Simulation summary

Crystal; Space group; Method; Result
orthorhombic Mo₃GaSi₅; Fdd2; r2SCAN meta-GGA; magnetic moment per atom 0.00 Bohr magnetons per atom
triclinic (NH₄)₂Cd(NH₃)₂(C₂O₄)Cl₂; P-1; HSE06 hybrid DFT; "computed minimum direct energy gap 5.21 eV; bandgap calculated with spin–orbit coupling (SOC) 4.93 eV"